Simulation summary

With TPSS, we obtain for Pt4BiSb3As4 (R3) (remark: doubtful: it includes the strain energy of another functional's geometry) an energy of mixing ΔE_mix (reference states: PtSbAs and PtBiAs, both in space group P213) of 5.876 meV/atom.
Calculations on a N_{O} center in AgCu2O4 (C2/c) (1 of 16 replaced) with GGA-PBEsol yield a DOS near EF (about ±0.4 eV) of 0.390 states/eV per atom.
Calculations on a neutral B_{i} center in FeAl2B2 (P4/mbm) (pure-element reservoirs, 40-atom supercell) with vdW-DF2 (remark: doubtful: it includes the strain energy of another functional's geometry) yield an E_form of 2.46 eV.
Calculations on a neutral Mo-on-W antisite in WMoC (P-3m1) (24-atom cell) with vdW-DF2 yield a DOS near EF (about ±0.4 eV) of 0.576 states/eV per atom.
With PET-OMat-S (machine-learned potential), we obtain for a neutral V_{Sb} center in filled skutterudite Co4SnSb12 (pure-element reservoirs, 34-atom supercell) an E_form of -0.58 eV.
With PBEsol+D3, we obtain for the (11-20) face of AgGaTe2 (R3m) (slab thickness = 11.1 Å) an ionisation energy of 4.83 eV.
Calculations on an I_{S} center in NbS (P-3m1) (1 of 18 replaced) with TASK yield a DOS near EF (about ±0.4 eV) of 0.579 states/eV per atom.
Calculations on the (100) face of Sc5HfN4 (C2/m) (slab thickness = 20.2 Å) with GGA-PBEsol yield a vacuum work function of 2.77 eV.
Calculations on Zr3Co2Cu (P4/mmm) with MACE-MPA-0 (machine-learned potential) yield an elastic stiffness c44 of 23.08 GPa, a Poisson's ratio (Hill) of 0.394, a vL (polycrystal) of 4.546 km s⁻¹, a vt (polycrystal) of 1.902 km s⁻¹ and a Debye temperature from elastic constants of 250.6 K.
Calculations on Hf2S (Cmcm) with SCAN+rVV10 yield a computed band gap of 0.00 eV.
With r²SCAN+rVV10, we obtain for the (110) face of CoCu3Al4 (P4/mmm) (slab thickness = 4.1 Å) a vacuum work function of 4.68 eV.
Calculations on a neutral Mg_{Ca} center in CaMgCu (Pbcm) (pure-element reservoirs, 24-atom supercell) with r²SCAN+D3(BJ)-ATM yield an E_form of 0.51 eV.
With r²SCAN+D3(BJ)-ATM, we obtain for In3Ga3Al2P8 (Pm) a computed width of the largest electronic gap close to EF of 1.471 eV and a computed gap between the highest occupied and lowest unoccupied levels of 1.471 eV.
Calculations on Au2Sn3 (R-3c) with r²SCAN yield a unit-cell parameter a of 7.287 Å, a c lattice constant of 16.27 Å, a density of 9.987 g/cm^3, an average nearest-neighbor distance of 2.714 Å and a minimum distance between any two atoms of 2.714 Å.
Calculations on a Ge_{Ga} center (4-fold site) in Sr2Pt4Ga3Si (C222) (1 of 9 replaced) with r²SCAN yield a c lattice constant of 9.999 Å, an average distance from the dopant site to its 4 nearest neighbors of 2.489 Å and a change in cell volume per atom of 0.034 %.
With GGA-PBEsol, we obtain for a neutral In-on-Co antisite in InCoTiS3 (P21/m) (36-atom cell) a DOS near EF (about ±0.4 eV) of 0.474 states/eV per atom, a spin polarization near EF of -15.18 %, a total magnetization of the cell of 4.369 Bohr magnetons and a largest atomic spin magnetic moment of 0.802 Bohr magnetons.